Simulation summary

1. one additional Cl atom incorporated in an amorphous W<sub>2</sub>C matrix, averaged over cells: r2SCAN on a learned potential's geometries (remark: a learned potential made the glass) mean hop length along the easiest endless path 1.2 Å
2. H atom transfer from adsorbed CH<sub>3</sub>N(CH<sub>2</sub>)CH<sub>2</sub> to the Al-terminated Ni<sub>2</sub>Al<sub>3</sub>(10-11) surface, leaving CH<sub>3</sub>N(CH)CH<sub>2</sub>*: rev-vdW-DF2 d<sub>TS</sub>(C-H), breaking bond 1.64 Å, imaginary frequency of the transition state (magnitude, rigid slab) 592 1/cm, transition-state net Bader charge of the adsorbate -1.52 e, change in forward activation energy on including zero-point energy -0.17 eV
3. reaction MoH2Cp2* + H* → MoH2(Cp)* + CpH* on Si-terminated Mo5Si3(110): rev-vdW-DF2 (remark: this method puts whole depositions too far uphill) reaction energy with each species adsorbed separately -1.83 eV
4. monoclinic ZrO2 [P21/c], Sr on Zr's site, charge -1, spin 1/2, about C1 symmetry, nucleus: Zr with 7 O at 2.03 to 2.32 Å, 3.92 Å from the atom with the most spin: PBEsol on HSE06 geometries (remark: this charge is never the stable one; the isotropic part lacks core polarization) axial hyperfine parameter b of ⁹¹Zr (defined by A∥ = a + 2b) -4.47 MHz
5. SiMe2(NMe2)2 adsorbed on a free monolayer of WS2, molecular adsorbate, areal density 0.72 nm⁻²: r2SCAN+rVV10 (remark: not checked against measurements) E<sub>ads</sub> (negative for stable adsorption) -0.53 eV
6. the reaction Cu(dmap)2* → Cu(dmap)* + dmap* on Al/Cu-terminated η2-CuAl(001) (axes b < c < a), dmap: 1-dimethylamino-2-propoxide: rev-vdW-DF2 (remark: this method missed its lab check; the saddle has no imaginary mode on a rigid slab; it probably has a faster way to split) transition-state energy relative to the adsorbed reactant 0.60 eV, transition-state energy relative to the gas-phase reactant -4.40 eV
7. wurtzite GaN [P63mc], Fe on Ga's site next to interstitial Be, charge +2, Cs symmetry: r2SCAN meta-GGA mean Be–N distance (defect Be to 3 N neighbours) 1.673 Å, net μ<sub>spin</sub> 5 μ_B
8. ZnS [F-43m], interstitial Cu at the intrinsic stacking fault on (111), charge +1: r2SCAN meta-GGA (remark: not checked against measurements) minimum segregation energy over sites in the planar fault, for the side of the polar fault on which the defect has the lower energy, negative if bound to the fault 0.095 eV, dopant segregation energy at the most favorable site near the fault, taken from the side of the polar fault with the lower dopant energy, negative values meaning segregation is favored -0.003 eV